Within r2SCAN+rVV10, the (130) surface of K2ZnTe2 [Ibam] is found to have a surface energy of 0.29 J/m².

Within r²SCAN, rhombohedral Sr3NiRhO6 [R-3c] (remark: the magnetic order is undecided) is found to have a net magnetization of 0.09 μ_B/atom.

Within r2SCAN+rVV10, orthorhombic SiTeS [I212121] is found to have a mean atomic volume of 27.8 Å^3/atom.

Within r²SCAN, defect chalcopyrite ZnGa2S4 [I-4] is found to have a mean atomic volume of 21.0 Å^3/atom.